Calculated properties

Bi8Se [P-3m1] by r2SCAN+rVV10 => net magnetic moment μ 0.00 μB/atom